Computed values

* isolated Pb atom on H–Si(111) with one H bonded to every outermost Si atom: r²SCAN+rVV10 (remark: it has partly or wholly broken a bond of the surface) d(ad–H), shortest, most stable site 1.85 Å, elevation above the unadsorbed surface's outermost atom at the energetically lowest site 1.16 Å, Bader charge q in the most favorable site 0.60 e, unsigned Hirshfeld spin moment of the adatom in its ground-state adsorption site 0.00 μ_B